First-principles data

amorphous Ga-Zn-O with Ga:Zn = 1:5, Zn atom (bonded to 4 O; 3.85 Å from the defect) at an O vacancy (charge 0; the missing O was bonded to 1 Ga and 2 Zn; nearest metals Ga at 1.5 Å, Zn at 1.5 Å, Zn at 1.8 Å, Ga at 3.1 Å and Zn at 3.2 Å) | r2SCAN (remark: not checked against measurements; a learned potential made the glass; with the core hole its sign may differ) | Zn 1s BE shift (initial state only) vs. mean Zn BE of the defect-free film 0.01 eV | ΔEB(Zn 1s, initial state) with respect to the same site in the defect-free cell 0.10 eV
amorphous Ga-Zn-O with Ga:Zn = 1:2, Zn atom (bonded to 4 O; to 5 O without the defect; 2.65 Å from the defect) at interstitial H (charge -1; as a hydroxyl; nearest metals Zn at 2.4 Å, Zn at 2.6 Å, Zn at 2.6 Å, Zn at 2.6 Å and Zn at 2.7 Å) | r2SCAN (remark: not checked against measurements; a learned potential made the glass; metals trap two of the electrons, and in HSE06 such forms are almost never as stable as charge +1; includes a lasting rearrangement of the glass; without the cell's charged background, about 0.2 eV higher per unit of positive charge; with the core hole its sign may differ) | Zn 1s BE shift (initial state only) vs. mean Zn BE of the defect-free film -0.30 eV | ΔEB(Zn 1s, initial state) with respect to the same site in the defect-free cell 0.28 eV